Calculated properties

Ru (0001), bare, bis(ethylcyclopentadienyl)ruthenium adsorbed on a full inhibitor layer of pentanenitrile (bound by BuCN → C5H8N* + ½ H2; 2.5 per nm²), 10 Pa gas pressure, 1.57 nm² cell by transition-state theory on r2SCAN+rVV10 (remark: not checked against measurements; with estimated vibrations) → log10 of the equilibrium fractional coverage by the intact molecule, ignoring reactions (250 °C) -6.0